{"compound": "Sn2S3 (001) on SnO2 (110)", "method": "r²SCAN+rVV10", "interface separation energy [J m⁻²]": 0.468, "shortest film–substrate distance [angstrom]": 2.18, "dipole-induced potential shift at the interface [eV]": -0.822}
{"compound": "LiGa (110) on ZnSnSb2 (110)", "method": "r²SCAN+rVV10", "shortest film–substrate distance [angstrom]": 2.50, "dipole-induced potential shift at the interface [eV]": -0.220}
{"compound": "Tb on CdSe(10-10)", "method": "r²SCAN with HSE06 band edges", "remark": "this method failed a lab check: a barrier's change between two contacts on one III–V crystal; this method failed a lab check: a barrier's change between two nitrides or other such compounds on Si or Ge; 4f levels left out", "Schottky barrier height for electrons [eV]": -0.317, "Schottky barrier height for holes [eV]": 1.73}
{"compound": "Pt (111) on CuAl (001), fit 3", "method": "r²SCAN+rVV10", "interface separation energy [J m⁻²]": 4.14, "shortest film–substrate distance [angstrom]": 2.33, "contact potential difference V_CPD [eV]": 1.72}
{"compound": "Ta4AlC3 (0001) on bcc W (110), fit 3", "method": "r²SCAN+rVV10", "interface separation energy [J m⁻²]": 6.22, "shortest film–substrate distance [angstrom]": 2.80, "contact potential difference V_CPD [eV]": -0.0389}
{"compound": "monolayer WSSe (Se side down) on Cd(10-10)", "method": "r²SCAN+rVV10 with HSE06 band edges", "remark": "this method failed a lab check: a barrier's change between two contacts, against spectra", "Schottky barrier height for electrons [eV]": 0.853, "Schottky barrier height for holes [eV]": 1.08}
{"compound": "CoSn2 (100) on CuAlSe2 (101)", "method": "r²SCAN+rVV10", "remark": "this method failed a lab check: work of separation", "interface separation energy [J m⁻²]": 0.822}
{"compound": "monoclinic ZrSc5N4", "space_group": "C2/m", "method": "r2SCAN meta-GGA", "bulk modulus B [GPa]": 150}